First-principles data

Formula	Space group	Case	measured	Functional	Result
LiNa2Te3	Cmcm	(100)-oriented surface, film 7.0 angstroms in thickness	-	PBEsol	DOS within ~0.2 eV of EF 0.326 states/eV per atom
ordered CdS0.2Te0.8	R3m	(11-20)-oriented surface, film 9.2 angstroms in thickness	-	SCAN	electron affinity (EA) 4.04 eV
O2Ti(B)	C2/m	(100)-oriented surface, film 11.6 angstroms in thickness	TiO2 (rutile, P42/mnm): mean surface energy = 2.2 J/m² (anhydrous surface)	PBE	E_surf 1.29 J m-2
ordered Sn0.6Si0.4	Cm	-	-	r2SCAN	mean atomic volume 28.7 A^3/atom